Simulation summary

According to PBE, ordered Sn0.25Ge0.75Te0.125S0.125Se0.75 [Cm] (remark: doubtful: it includes the strain energy of another functional's geometry) has a formation energy referenced to the Pm phases of SnGe3SSe3 and SnGe3TeSe3 of 1.820 meV atom⁻¹.